Calculated properties

At the PBEsol level, a Rb_Ba center in monoclinic Ba₂ZnSi₂O₇ (C2/c, no. 15) (12.5% Rb-doped) (remark: doubtful: the moment doesn't fit the electron count, so bands are partly filled on this k-mesh) shows a net μ_spin per cell of 0.795 Bohr magnetons and a highest spin moment of any atom of 0.088 Bohr magnetons.